We ran scalar-relativistic r2SCAN on the Ga–Mo pair (neutral atoms, isolated) (lowest electronic state found, interaction energy divided by the bare nuclear Coulomb repulsion) (remark: not checked against measurements) and found that its screening function (1.3 Å apart) is 0.00270, its screening function (1.4 Å apart) is 0.00187, its screening function (1.5 Å apart) is 0.00127, its screening function (1.6 Å apart) is 0.000852, its screening function (1.8 Å apart) is 0.000349 and its screening function (2 Å apart) is 7.36e-05.
When FeB-type titanium monosilicide (Pnma, No. 62) (r2SCAN-optimized geometry with lattice parameters b < c < a) is calculated with LAK, the ballistic conductance per area (across the (111) plane) is 0.239 ×10¹⁵ S/m².
We ran r2SCAN+rVV10 on one Cl2 molecule in SiO2 in the amorphous state (at the migration bottleneck of one glass model, inside a ring with 9 Si and 9 O members, centred 2.17 Å from the nearest atom before gas insertion, tightest contact 2.71 Å from guest Cl to host O) (remark: not checked against measurements; a learned potential made the glass) and found that its barrier to permeation (highest point of the easiest path through the glass, relative to the free gas) is 1.21 eV, its barrier to diffusion (highest point of the easiest path through the glass, relative to the lowest site) is 1.84 eV and its zero-point correction to the barrier to permeation is 0.04 eV.
We ran r2SCAN + T-matrix and Boltzmann transport on P_{As} in B3 aluminum arsenide (defect conc. 1E20/cm³, charge 0) (remark: this method missed its lab check) and found that its mean phonon-defect scattering rate (0.5 THz) is 0.0055 ns⁻¹, its mean phonon-defect scattering rate (1 THz) is 0.093 ns⁻¹, its mean phonon-defect scattering rate (1.5 THz) is 0.52 ns⁻¹, its mean phonon-defect scattering rate (2 THz) is 2.0 ns⁻¹, its mean phonon-defect scattering rate (3 THz) is 17 ns⁻¹ and its mean phonon-defect scattering rate (4 THz) is 49 ns⁻¹.
When the aqueous cleavage of the Si-N bond of Si(OH)3-NH2 (a cluster model of silicon nitride) by F⁻ (3 further explicit waters, etchant at 1 mol/L, associative path) is calculated with DLPNO-CCSD(T)/CBS//B3LYP-D4 plus ωB97M-V/SMD solvation (remark: this method missed its lab check), the Gibbs energy of the reactant complex relative to the separated reactants (25 °C) is 21.1 kJ/mol, the Gibbs energy of the first transition state relative to the separated reactants (Si-F forms, 25 °C) is 41.2 kJ/mol, the Gibbs energy of the first intermediate relative to the separated reactants (adduct, 25 °C) is 31.0 kJ/mol, the Gibbs energy of the second transition state relative to the separated reactants (H transfer, 25 °C) is 46.9 kJ/mol, the Gibbs energy of the second intermediate relative to the separated reactants (adduct, 25 °C) is 28.3 kJ/mol and the Gibbs energy of the third transition state relative to the separated reactants (H transfer, 25 °C) is 32.9 kJ/mol.
We ran r2SCAN-D4//ωB97X-D3(BJ) on the removal of one iodine atom from an isolated SiOI2 molecule to leave SiOI (remark: not checked against measurements) and found that its bond dissociation energy at 0 K is 2.65 eV.
When the reaction OH* + BuCCH → C6H9* + H2O (BuCCH = 1-hexyne) on amorphous Al2O3 with 7.2 OH per nm² (1.11 nm² cell, gas at 10 Pa) is calculated with transition-state theory on r2SCAN+rVV10 (remark: this method missed its lab check on sticking probabilities; includes a surface proton's move; one patch of a glass that a learned potential made; the slab has a lower form), the log10 of the net rate per site in s⁻¹, ignoring competing reactions (150 °C) is -13.2, the log10 of the net rate per site in s⁻¹, ignoring competing reactions (250 °C) is -10.3, the log10 of the net rate per site in s⁻¹, ignoring competing reactions (350 °C) is -8.3 and the log10 of the net rate per site in s⁻¹, ignoring competing reactions (450 °C) is -6.9.
When the etch step (*Si)(*SiH)2SiH + H2O(g) → (*SiH)2SiH(OH) + *SiH (H2O breaking the Si-Si back bond) on H-covered Si(110) with one adatom bound to each topmost Si (computational cell spanning 1.25 nm² in the surface plane) is calculated with transition-state theory on HSE06-D3(BJ)//r2SCAN+rVV10 with a CCSD(T) cluster correction (remark: r2SCAN+rVV10 missed its lab check on barriers), the log10 of the rate of crossing the barrier in s⁻¹ (from the gas at 1 Torr, per free site, 25 °C) is -23.9, the log10 of the rate of crossing the barrier in s⁻¹ (from the gas at 1 Torr, per free site, 250 °C) is -12.6, the log10 of the rate of crossing the barrier in s⁻¹ (from the gas at 1 Torr, per free site, 600 °C) is -6.4 and the log10 of the rate constant of crossing the barrier in s⁻¹ (from the adsorbed state, 25 °C) is -17.6.
When outward diffusion of H at the Rh(110) surface (1.6 H atoms/nm², from its most stable site up to 2.15 Å deep to that on the surface, no tunneling) is calculated with RPBE + harmonic transition-state theory on rescaled rev-vdW-DF2 geometries and vibrations, the log10 of the rate constant in s⁻¹ (200 °C) is 12.2, the log10 of the rate constant in s⁻¹ (300 °C) is 12.3 and the log10 of the rate constant in s⁻¹ (400 °C) is 12.4.
When Fe_{Mg} in rocksalt magnesium oxide is calculated with DD-RSH-CAM, the distance from the Fe atom to its nearest neighbour, O (charge +2) is 1.93 Å, the displacement of the Fe atom from the lattice site (charge +2) is 0.13 Å, the distance from the Fe atom to its nearest neighbour, O (charge +1) is 2.04 Å, the displacement of the Fe atom from the lattice site (charge +1) is 0.00 Å, the distance from the Fe atom to its nearest neighbour, O (charge 0) is 2.10 Å and the displacement of the Fe atom from the lattice site (charge 0) is 0.00 Å.
When the reaction CH2C(CH)O* + O* → CHC(CH)O* + OH* on Ru(10-15) is calculated with RPBE//rev-vdW-DF2, the activation barrier from the separately adsorbed reactants is 1.87 eV.
When a slab model of the cubic HfO2 (100) surface (Fm-3m, free-standing, 8 cation layers) (unpassivated, symmetry enforced) is calculated with r2SCAN+rVV10 (remark: not checked against measurements; keeps its phase only while its symmetry is held), the mean bond length in cation layer 1 (counted from the surface, mean of both faces) is 2.050 Å, the mean bond length in cation layer 2 (counted from the surface, mean of both faces) is 2.177 Å, the mean bond length in cation layer 3 (counted from the surface, mean of both faces) is 2.179 Å and the mean bond length in cation layer 4 (counted from the surface, mean of both faces) is 2.181 Å.
We ran rev-vdW-DF2 on the reaction Mo(C6H6)* + O* → Mo(cyclo[CCHCHCHCHCH])* + OH* on Mo(111) (remark: this method missed its lab check) and found that its activation barrier from the separately adsorbed reactants is 1.30 eV.
We ran DFT-LDA on anatase-type TiO2 containing 1 oxygen vacancy and 1 Ti-site Ba for every 8 formula units (lowest-energy configuration found, zero stress, space group Cm, ideal anatase axes with a ≤ b) (remark: the same calculation in PBEsol on the r2SCAN+rVV10 structure missed its lab check; the anatase cell is probably only metastable; the anatase cell is partly reconstructed; functionals give different space groups) and found that its optical permittivity along a is 6.17, its optical permittivity along b is 5.33 and its optical permittivity along c is 5.45.
We ran hybrid DFT (HSE06) on the V_{O}–H_{i} pair in monoclinic zirconia (most stable configuration of each charge state) (remark: not checked against measurements) and found that its transition level above valence band (-1/-2) is 5.12 eV, its pressure coefficient of the transition level's height above the valence band (-1/-2) is 6 meV/GPa and its pressure coefficient of the transition level's depth below the conduction band (-1/-2) is -10 meV/GPa.
We ran HSE06 on r2SCAN geometries on an O atom (bonded to 1 In and 3 Zn at 1.83 to 2.43 Å) in low-density a-InGaZnO4 model with ρ = 4.75 g·cm⁻³ (quenched sample no. 6, free of defects) (remark: such values missed their lab check; a learned potential made the glass) and found that its quadrupole coupling C_Q of ¹⁷O is -3.58 MHz.
We ran scalar-relativistic PBE0 on the Br–Nb pair (neutral atoms, isolated) (lowest electronic state found, relative to the separated-atom limit) (remark: not checked against measurements) and found that its interaction energy (0.3 Å apart) is 9032.5 eV, its interaction energy (0.35 Å apart) is 6034.5 eV, its interaction energy (0.4 Å apart) is 4199.3 eV, its interaction energy (0.45 Å apart) is 3053.6 eV, its interaction energy (0.5 Å apart) is 2220.2 eV and its interaction energy (0.6 Å apart) is 1183.0 eV.
When gaseous GaMe(nBu) (name: butyl(methyl)gallium) is calculated with ωB97M-V without VV10//ωB97X-D3(BJ), the dipole moment is 0.94 D.
We ran scalar-relativistic MP2 on the Cr–Ag pair (neutral atoms, isolated) (lowest-lying state found, classical elastic scattering, repulsive part of the interaction, vs. relative kinetic energy) (remark: not checked against measurements; less sure, as one determinant describes the pair poorly) and found that its momentum-transfer cross section (at 100 eV) is 4.05 Å², its momentum-transfer cross section (at 300 eV) is 2.50 Å², its momentum-transfer cross section (at 1000 eV) is 1.39 Å² and its momentum-transfer cross section (at 3000 eV) is 0.733 Å².
When the aqueous conversion of [Hf(NH2O)(OH)3(H2O)2] (distorted pentagonal bipyramidal, singlet, ligand bound by 1 O on N and 1 amine N) to [Hf(NH2OH)(OH)4(H2O)] (octahedral, singlet, ligand bound by 1 O on N, protonated at amine N) (balanced by liquid water; ligand, in any protonation state: hydroxylamine) is calculated with r2SCAN-D4/SMD//B3LYP-D4 with no outer waters (remark: not checked against measurements), the standard Gibbs energy change at 25 °C is -2.4 kJ/mol.
When Cl on Se's site next to a vacancy of Se in 2H-WSe2 (P63/mmc) (2H polytype, at the measured lattice, charge -1, atom: W with 1 Cl at 2.45 Å, 4 Se at 2.49 to 2.60 Å and 1 W at 2.78 Å, 2.4 Å from the defect) is calculated with DFT (r2SCAN), the Bader charge of W (ground state) is 0.92 e and the change in the Bader charge of W (from the perfect crystal) is -0.16 e.
We ran PBE0-D3(BJ)//ωB97X-D3(BJ) on the gas-phase dissociative ionization e⁻ + SnH(CF3) → Sn(CF3) + H⁺ + 2 e⁻ (remark: not checked against measurements) and found that its thermochemical threshold energy at 0 K is 16.13 eV.
We ran transition-state theory with Eckart tunneling on PBE0-D3(BJ)//ωB97X-D3(BJ) on the gas-phase protolysis MoO2Br2 + HCOOH → MoO2(HCOO)Br + HBr (remark: the same calculation in ωB97M-V missed its lab check on rates) and found that its log10 of the rate constant in cm³ molecule⁻¹ s⁻¹ (100 °C, high-pressure limit) is -20.3, its log10 of the rate constant in cm³ molecule⁻¹ s⁻¹ (200 °C, high-pressure limit) is -19.1, its log10 of the rate constant in cm³ molecule⁻¹ s⁻¹ (300 °C, high-pressure limit) is -18.3 and its log10 of the rate constant in cm³ molecule⁻¹ s⁻¹ (400 °C, high-pressure limit) is -17.7.
We ran PBE0-D3(BJ) on the gas-phase reaction Ba(dmap)2 + H2O → Ba(OH)(dmap) + Hdmap (dmap: 1-dimethylamino-2-propoxo) and found that its magnitude of the transition state's imaginary frequency is 326 cm-1, its O-H distance in the transition state (breaking bond) is 1.255 Å, its Ba-O distance in the transition state (breaking bond) is 2.650 Å, its O-H distance in the transition state (forming bond) is 1.157 Å and its Ba-O distance in the transition state (forming bond) is 2.603 Å.